r2SCAN+rVV10 run on a free-standing (001) film of 6 cation layers cut from tetragonal (P42/nmc) HfO2, indexed on a 3.6 × 3.6 × 5.2 Å cell, 1×2 cell, bare (remark: not checked against measurements; it may have no barrier to the lower form; only metastable) finished: surface stress component parallel to the 5.04 Å lattice vector (positive = tensile) = 2.30 N/m, τ_⊥ (surface stress normal to the 5.04 Å cell edge, tension positive) = 2.30 N/m, absolute in-plane shear surface stress parallel to the 5.04 Å cell edge = 6.35 N/m